Compound	System	Theory	Remark	Ground-state QTAIM charge of Co [e]	Final-state Bader charge of Co, including the core-hole charge [e]	Ground-state μ_spin(Co) [μB]	Local spin moment of Co in the presence of the core hole [μB]	Initial-state Co 2p3/2 CLS range over like atoms (max − min) [eV]
bare Co(0001) slab	surface Co atom (bonded to 9 Co, and to Si of the adsorbate; level with the adsorbate-free surface's top heavy atom; one of 3 alike) beside reacted SiMe3Cl (split into C2H6Si (on Co), CH3 (on Co) and Cl (on Co)), areal coverage of 1.19 per square nanometer	r²SCAN on r²SCAN+rVV10 geometries	other products may be lower	-0.25	-0.29	1.55	0.34	0.08